Q: What does DFT (LDA) give for AlTaO4 [Cmc21] (+3% uniaxial strain along [001]) (remark: doubtful)?
A: The hole effective mass mh* harmonically averaged over directions is 1.278 m0.

Task: estimate the PET-OMat-S (machine-learned potential) result for tetragonal K3BaSe2I [P4/mmm].
Answer: mean atomic volume 44 Å³ per atom

Task: estimate the MACE-MPA-0 (machine-learned potential) result for tetragonal Cd3SeTe2 [I-4m2] ((001) plane strained biaxially by +1.6%).
Answer: energy relative to the unstrained structure 1.768 meV per atom and ⟨σ∥⟩ (tension positive) 0.506 GPa

Q: What does MACE-MPA-0 (machine-learned potential) give for InGaN2 [P3m1] (-4.5% uniaxial strain along [1-100])?
A: The frequency of the lowest Γ-point optical mode (negative values denote imaginary frequencies) is 100.6 cm-1.

Q: What does SevenNet-0 (machine-learned potential) give for orthorhombic CuScSn2O6 [Amm2]?
A: The frequency of the lowest Γ-point optical mode (negative values denote imaginary frequencies) is -114.6 cm-1.

Q: What does DFT-PBEsol give for Ge2CO6 [C2] (+0.8% biaxial strain in the (001) plane)?
A: The mean atomic volume is 11 Å³ per atom.

Q: What does GW (G0W0@PBEsol) give for tausonite (strontium titanate)?
A: The calculated energy band gap is 3.3 eV.
Measurements on it find a band gap of 3.2 eV (cubic perovskite).

Task: estimate the DFT-PBEsol result for TiTaN2 [P4/mmm].
Answer: mean atomic volume 10 Å³ per atom

Task: estimate the rigid-ion Morse (force field) result for orthorhombic BaSrTi2O6 (BST50) [Amm2] (strained +2.4% in shear between [010] and [001]) (remark: doubtful).
Answer: energy relative to the unstrained structure 1.203 meV per atom and stress in shear 1.296 GPa

Q: What does PBE+D3(BJ) give for tetragonal CaPbF4 [P4/nmm]?
A: The mean atomic volume is 16 Å³ per atom.

Q: What does DFT-PBE give for hexagonal tantalum diboride?
A: The cell length a is 3.099 angstrom, the cell length c is 3.330 angstrom, the crystallographic density Dx is 12.15 g cm⁻³ and the mean nearest-neighbour distance is 2.007 angstrom.
In the lab, it shows a = 3.098, c = 3.241 Å (AlB2 type) and a density of 12.5 g/cm³ (given as specific gravity).

Q: What does PBE+D3 give for tetragonal La2S2Te [I4/mmm] (under 6 GPa)?
A: The calculated energy band gap is 0.9 eV.

Task: estimate the vdW-DF-cx result for GeSi6C7 [R3m] (at 6 GPa).
Answer: DOS near EF (about ±0.4 eV) 0.206 states/eV per atom

Task: estimate the MACE-MPA-0 (machine-learned potential) result for monoclinic NaLiMn2Te4 [Pm].
Answer: mean atomic volume 30 Å³ per atom

Task: estimate the DFT-PBEsol result for orthorhombic ScGaB2N4 [Amm2] (uniaxial [010] strain of +0.5%).
Answer: energy relative to the unstrained structure 0.204 meV per atom and tension-positive uniaxial stress 1.681 GPa

Q: What does PET-OMAD-S (machine-learned potential) give for trigonal HfNb2CN2 [P3m1]?
A: The shear modulus (VRH average) is 142.2 GPa, the Hill Young's modulus EH is 361.7 GPa, the elastic stiffness coefficient c11 is 446.6 GPa, the elastic stiffness coefficient c12 is 139.6 GPa, the elastic stiffness coefficient c13 is 203.6 GPa and the elastic stiffness coefficient c33 is 397.3 GPa.